DFT results

## InNTi3 in C2/m, monoclinic
PBEsol results
density of states within about 0.2 eV of the Fermi energy: 0.668 states/eV per atom

## N5Nb2Zr3 in C2/m, monoclinic
PET-OMat-S (machine-learned potential) results
Voigt–Reuss–Hill shear modulus: 105.4 GPa
Young's modulus (Voigt–Reuss–Hill average): 277.7 GPa
Poisson's ratio (Voigt–Reuss–Hill average): 0.318
polycrystalline longitudinal sound velocity: 7.241 km s⁻¹
shear sound speed (polycrystalline): 3.743 km s⁻¹
elastic-constant Debye temperature TD: 549.6 K

## Mg3Cu2Zn2P4 in P-3m1, Al substituting for Zn, 1 in 8
r2SCAN results
lattice parameter a: 3.906 Å
c-axis lattice parameter: 13.66 Å
avg. dopant–NN distance (7 neighbors): 2.617 Å
relative variation of the volume per atom: 0.826 %

## Al4As6BIn in P3m1, trigonal, Sn-on-As substitution (SnAs) (site 4 of 6), substituted fraction x = 1/24
r2SCAN results
remark: doubtful: the moment doesn't fit the electron count, so bands are partly filled on this k-mesh
total magnetization of the cell: 0.614 μB
maximum atom-resolved spin moment: 0.115 μB

## S2Se3TeZr3 in P1, triclinic
r2SCAN+D3(BJ) results
mean bond length at the Te site for 3-fold coordination: 2.904 Å

## ScHfRuCo in F-43m
HSE06 results
computed band gap Eg: 0.00 eV

## PPd2Sn in Pnma, orthorhombic, (010) surface, 9.2 Å thin film
PBEsol results
surface formation energy: 1.14 J/m²

## AsH2MnO5 in C2/c, monoclinic, neutral Li interstitial (Li(i)), 36-atom cell, chemical potentials of the pure elements
vdW-DF2 results
remark: not the ground state; doubtful: it includes the strain energy of another functional's geometry
formation enthalpy: -2.20 eV

## Co2BiO6 in P-31m, (11-20) surface, 9.7 Å film
r2SCAN results
WF: 6.38 eV

## PW3 in C2, monoclinic
PBEsol results
density of states within about 0.4 eV of the Fermi energy: 0.592 states/eV per atom

## PtS2Cl2 in C2/m, sheet, 4 layers
r2SCAN+D3(BJ) results
cleavage energy: 0.31 J/m²

## CaZr2TeO8 in Cmmm, Ba substituting for Ca, 1 in 4
GAM results
computed widest DOS gap near the Fermi level EF: 2.099 eV
computed E_gap (HOMO-LUMO): 2.099 eV

## CuInMgPt in F-43m, cubic, Co-on-Cu substitution (CoCu), substituted fraction x = 1/8
r2SCAN results
lattice parameter a: 6.376 Å
avg. dopant–NN distance (8 neighbors): 2.758 Å
relative variation of the volume per atom: -0.098 %

## AgCu2Sb3Sn3 in R3, rhombohedral
HISS results
density of states within about 0.4 eV of the Fermi energy: 0.359 states/eV per atom

## Ga5AlN6 in Pm, neutral Ga vacancy (site 1 of 5), 24-atom cell
r2SCAN results
mean outward relaxation of the nearest neighbours around the defect: 0.191 Å
displacement d_max of the most displaced host atom: 0.226 Å

## Pb6SSeTe4 in P1, In substituting for Pb (next to 2 S and 4 Te), 1 in 18
BLYP results
remark: doubtful: it includes the strain energy of another functional's geometry
substitution energy E_sub: 0.64 eV

## CoPt5Ni4 in P4/mmm, Zn substituting for Pt (site 2 of 3), 20% Zn
WC results
density of states within about 0.4 eV of the Fermi energy: 1.292 states/eV per atom
near-EF spin polarization: -26.49 %
total magnetization of the cell: 4.432 μB
maximum atom-resolved spin moment: 1.895 μB

## Ag3AsCa3Sb2 in P-62m, hexagonal
PBEsol results
ΔEf: -0.73 eV atom⁻¹

## Au2F8Mg in C2/m, monoclinic, two-dimensional structure, 2L
r2SCAN+D3(BJ) results
computed band gap Eg: 2.31 eV

## As4CdSi2Zn in I-4, tetragonal
PBEsol results
K0: 71 GPa

## HgIn2Te2 in P-1, triclinic, Pb-on-In substitution (PbIn) (next to 2 Hg and 4 Te), substituted fraction x = 1/12
SG4 results
density of states within about 0.4 eV of the Fermi energy: 0.357 states/eV per atom

## Ba2Pd3As3 in Immm, neutral Ba vacancy (next to 6 As and 8 Pd), 32-atom cell
r2SCAN results
mean outward relaxation of the nearest neighbours around the defect: -0.045 Å
displacement d_max of the most displaced host atom: 0.110 Å

## MgNi5P2 in Immm, orthorhombic, (010) surface, 12.7 Å thin film
SevenNet-0 (machine-learned potential) results
surface formation energy: 1.47 J/m²

## As2Ga5PSb2 in I-4m2, tetragonal, (100) surface, 8.2 Å thin film
HSEsol results
computed smallest valence-to-conduction band gap at the same k-point: 1.164 eV

## RuNiAl12 in Amm2
v2-sregTM results
density of states within about 0.4 eV of the Fermi energy: 0.402 states/eV per atom

## AuGaS2 in R-3m, rhombohedral, (11-20) surface, 5.4 Å thin film
optB88-vdW results
remark: doubtful: the cell's symmetry or starting geometry may have kept it from a lower structure
conduction band minimum below the vacuum level: 4.99 eV

## In3GaTe2Se2 in Pm, neutral In vacancy (next to 1 Ga, 1 Se and 2 Te), 32-atom cell, from the pure elements
vdW-DF-C09 results
remark: doubtful: it includes the strain energy of another functional's geometry
formation enthalpy: 1.92 eV

## Ge2La2Pd5 in P4/mmm, tetragonal, neutral Pd-on-La antisite defect (PdLa) (12-fold site), 36-atom cell, chemical potentials of the pure elements
rev-vdW-DF2 results
remark: doubtful: it includes the strain energy of another functional's geometry
formation enthalpy: 2.65 eV

## MgPdPt6 in Fm-3m, cubic, Li-on-Mg substitution (LiMg), substituted fraction x = 1/4
HSE06 results
density of states within about 0.4 eV of the Fermi energy: 0.738 states/eV per atom

## AsGa6P3Sb2 in P3m1, trigonal, neutral Sb monovacancy (VSb) (site 2 of 2), cell size N_atoms = 36
r2SCAN results
mean outward relaxation of the nearest neighbours around the defect: -0.379 Å
displacement d_max of the most displaced host atom: 0.618 Å

## Ba2In3Bi2 in C2/m, (100) surface, 11.5 Å film
HSE06 results
computed band gap Eg: 0.00 eV

## CoPt2Ni in R-3m, (10-10) surface, 7.7 Å film
r2SCAN results
average nearest-neighbour interatomic distance: 2.536 Å
slab thickness between the outermost nuclei: 6.979 Å
minimum atomic pair distance r_min: 2.443 Å